1. Si2CN4 in Aea2, Cd on Si's site: r2SCAN (remark: this charge state isn't settled) cadmium Bader net charge at a total defect charge of +2 1.16 e, cadmium Bader net charge at a total defect charge of -2 1.17 e, cadmium Bader net charge at a total defect charge of -4 1.16 e